Calculated properties

Q: What does r2SCAN+rVV10//rev-vdW-DF2 give for the reaction SiH4* → SiH3* + H* on Si-terminated C54-TiSi2(111) precovered with 10.3 Cl per nm² (1.36 nm² cell) (remark: not checked against measurements; the surface itself rearranges; the layer rearranges into a lower form than its reference; an adsorbed state may be short-lived; the layer has a lower arrangement that the search missed; may include a further rebuilding of the surface)?
A: The energy of reaction with all species adsorbed separately is 0.11 eV.

Task: estimate the optB88-vdW//r2SCAN+rVV10 result for the reaction O-[C3H9Si]* + Hf(NMe2)4 → O-Hf(NMe2)3* + [C3H9Si]NMe2 (Hf(NMe2)4 = tetrakis(dimethylamido)hafnium) at a full inhibitor layer of (dimethylamino)trimethylsilane (bound by SiMe3(NMe2) + H* → SiC3H9* + C2H7N; 3.4 per nm²) on a-TiO₂ with a surface OH coverage of 4.1 per nm² (1.46 nm² cell) (remark: not checked against measurements; one patch of a glass that a learned potential made).
Answer: final-state energy with products adsorbed, relative to reactants at infinite separation -0.51 eV and overall energy change of reaction from isolated reactants to isolated products -0.56 eV

Q: What does optB88-vdW//rev-vdW-DF2 give for the reaction MoO* → Mo* + O* on Mo(110) precovered with 7.1 C per nm² (1.12 nm² cell) (remark: this method puts whole depositions too far uphill; the surface itself rearranges; the layer rearranges into a higher form than its reference, and a lower one may exist; the layer rearranges into a lower form than its reference; the layer has a lower arrangement that the search missed; the search may have missed a lower arrangement of the layer; may include a further rebuilding of the surface)?
A: The energy of reaction with all species adsorbed separately is -0.04 eV.

Q: What does HSE06-D3(BJ)//r2SCAN+rVV10 give for the reaction OH* + OctPO3H2 → C8H18O3P* + H2O (OctPO3H2 = octylphosphonic acid) on amorphous Al2O3 with 7.2 OH per nm² (2.22 nm² cell) (remark: not checked against measurements; one patch of a glass that a learned potential made; other bonds change too; the path is probably at a poor site; the slab has a lower form)?
A: The final-state energy with products adsorbed, relative to reactants at infinite separation is -1.79 eV, the overall energy change of reaction from isolated reactants to isolated products is -1.30 eV and the product desorption energy is 0.49 eV.

Task: estimate the RPBE//rev-vdW-DF2 result for the reaction (Cp)* → cyclo[CCHCHCHCH]* + H* on Si-terminated TiSi(210) (axes b < c < a) (remark: not checked against measurements).
Answer: energy of reaction with all species adsorbed separately 0.29 eV

Q: What does optB88-vdW//r2SCAN+rVV10 give for the reaction [C5H7O2]* + Hf(NEtMe)4 → NEtMe* + [C5H7O2]Hf(NEtMe)3* (Hf(NEtMe)4 = tetrakis(ethylmethylamido)hafnium) at a full inhibitor layer of acetylacetone (enol) (bound by Hacac + OH* → C5H7O2* + H2O; 3.3 per nm²), less one molecule per cell, on a-HfO₂ with a surface OH coverage of 6.7 per nm² (1.19 nm² cell) (remark: not checked against measurements; one patch of a glass that a learned potential made; other bonds change too)?
A: The final-state energy with products adsorbed, relative to reactants at infinite separation is -0.31 eV.

Task: estimate the rev-vdW-DF2//r2SCAN+rVV10 result for the reaction Ru(tmm)(CO)3 → Ru(tmm)(CO)2* + CO (Ru(tmm)(CO)3 = tricarbonyl(trimethylenemethane)ruthenium) on hydroxylated m-ZrO₂(1̄11) with 4.5 bridging OH/nm² (1.33 nm² cell) (remark: not checked against measurements).
Answer: final-state energy with products adsorbed, relative to reactants at infinite separation 0.61 eV, overall energy change of reaction from isolated reactants to isolated products 0.65 eV and product desorption energy 0.05 eV

Task: estimate the RPBE//rev-vdW-DF2 result for the decomposition of surface-bound CH₂C(CH₂)CH₂O to surface-bound CH₂C(CH₂)CHO and hydrogen adatom on Ru(101̄1) (remark: not checked against measurements).
Answer: energy of reaction with all species adsorbed separately -0.46 eV

Task: estimate the r2SCAN+rVV10 result for the reaction N-AlMe(OiPr)* + N → N-AlMe(OCMe2)* + NH (hydrogen abstraction by a radical; following N-H* + AlMe2(OiPr) → N-AlMe(OiPr)* + CH4; the grafted Al is bonded to one N and one NH2 of the surface) on AlN(101̄0) with every surface Al capped by one NH₂ and every surface N by one H (0.93 nm² cell) (remark: not checked against measurements).
Answer: ΔE from infinitely separated reactants to infinitely separated products 0.36 eV, ΔE_rxn from separated reactants to products still adsorbed on the surface 0.08 eV and desorption energy E_des of the gaseous product 0.28 eV

Q: What does RPBE//rev-vdW-DF2 give for the elementary step SiHI₂* → SiHI* + I* on the Ru/Si-terminated (110) surface of RuSi in the CsCl structure type (remark: not checked against measurements)?
A: The energy of reaction with all species adsorbed separately is -0.08 eV.

Task: estimate the optB88-vdW//rev-vdW-DF2 result for the elementary step *RhCl(PF₃)₂ + *SiH₃ → *Rh(PF₃)₂ + *SiH₃Cl on the Si-terminated RhSi(011) surface (MnP structure, b < a < c) (remark: this method puts whole depositions too far uphill).
Answer: energy of reaction with all species adsorbed separately 0.55 eV

Task: estimate the RPBE//r2SCAN+rVV10 result for the etch step (*Si)2(*SiH)SiCl + Cl(g) → Si-Cl-Si, with the radical bridging the two atoms whose bond has parted (Cl• breaking the Si-Si dimer bond) on H-terminated Si(100)-(2×1), one H per dimer atom (1.18 nm² cell) (remark: not checked against measurements; its electronic state is in doubt; without the halogen atom's spin-orbit coupling).
Answer: energy of reaction, separated reactants to product -1.01 eV

Task: estimate the r2SCAN+rVV10 result for the reaction O-H* + O-SiMe2(NMe2)* → (O)2SiMe2* + HNMe2 (later ligand exchange; following O-H* + SiMe2(NMe2)2 → O-SiMe2(NMe2)* + HNMe2; the grafted Si is bonded to one O of the surface) on amorphous InGaZnO4 with 6.9 OH per nm² (1.16 nm² cell) (remark: not checked against measurements; one patch of a glass that a learned potential made).
Answer: reaction energy to separated products at the most favourable site found 0.20 eV

Q: What does rev-vdW-DF2//r2SCAN+rVV10 give for the reaction Mo(CO)6 → MoC6O6(CH3)* (in which the surface's Si-C bond parts, with what it took from the surface in brackets) on amorphous SiO₂ with 4.1 Si-CH₃ groups/nm² (1.45 nm² cell) (remark: not checked against measurements; may include the release of crowding strain; one patch of a glass that a learned potential made; the slab may have a lower form)?
A: The final-state energy with products adsorbed, relative to reactants at infinite separation is 0.14 eV.

Task: estimate the rev-vdW-DF2//r2SCAN+rVV10 result for the reaction N-H* + Ru(EtCp)2 → N-Ru(EtCp)* + EtCpH (Ru(EtCp)2 = bis(ethylcyclopentadienyl)ruthenium) at a full inhibitor layer of butylamine (bound by BuNH2 → C4H11N*; 1.7 per nm²) on amorphous Si3N4 with 4.3 NH2 and 4.3 NH per nm² (1.16 nm² cell) (remark: not checked against measurements; its edge-sharing tetrahedra may be unusually reactive; one patch of a glass that a learned potential made; the slab has a lower form).
Answer: final-state energy with products adsorbed, relative to reactants at infinite separation 0.95 eV and overall energy change of reaction from isolated reactants to isolated products 1.86 eV

Task: estimate the r2SCAN+rVV10//rev-vdW-DF2 result for the reaction IrF₆* + AlH₃* → IrF₅* + AlH₃F* on the Al/Ir-terminated IrAl(110) surface (remark: this method puts whole depositions too far uphill; the surface itself rearranges; a bond is so stretched that an adsorbate may be little more than its pieces).
Answer: energy of reaction with all species adsorbed separately -3.18 eV